Computed values

Compound	Space group	Case	expt.	Method	Result
ZnGeAsP	I212121	-	-	r²SCAN+rVV10	bulk modulus 80 GPa
BaSi4O9	P-6c2	-	-	diffusion Monte Carlo on cohesion (with LDA's fixed nodes)	cohesive energy by diffusion Monte Carlo 6.36 eV per atom
Mn3Co2RuAs3	Amm2	-	-	PBEsol+DMFT at 600 K with a fixed double counting	magnetic ions' share of the states at the poorer edge of the gap by DMFT, taken as 0 if there is no gap or a wide band sets it 0.00 %; mean lasting moment of the Mn atoms by DMFT 3.37 μB
PtSi3P2	P1	-	-	derived from DFT (r²SCAN)	band gap of the r2SCAN run from which G0W0 starts 0.71 eV
Y2O2Te	I4/mmm	-	-	AFQMC on the volume (with the RPA's size correction)	bulk modulus by AFQMC 88.3 GPa; volume by AFQMC 19.00 Å³ per atom; correction by AFQMC to the volume -1.0 %
LiTlS	P4/nmm	-	-	hybrid DFT (HSE06)	calculated least direct gap 1.95 eV
ZrTaP	Pnma	-	-	r²SCAN+rVV10	formation energy -1.15 eV per atom
NaYMnWO6	P21	-	-	r²SCAN+U	bulk modulus 134 GPa
NaBaTeF	P4/nmm	-	-	r²SCAN+rVV10	formation energy -2.53 eV per atom
Mn3Si	I4/mmm	-	Mn3Si (high temperature form): density = 6.6 g/cm³ (pycnometry)	DFT (r2SCAN)	density 6.66 g/cm³; energy above competing phases -31 meV/atom; cohesive energy 3.87 eV/atom; states at Fermi level 0.40 per eV per atom
TlSeS	C2/c	(1 1 -2) facet	-	r²SCAN+rVV10	surface energy 0.27 J/m²
TaMnCo4	F-43m	(1 0 0) facet	-	DFT (r2SCAN)	surface energy 2.63 J/m²